{"compound": "orthorhombic PtCo2Si6", "space_group": "Immm", "method": "PBE", "average DOS within approximately ±0.2 eV of the Fermi level [states/eV per atom]": 0.297}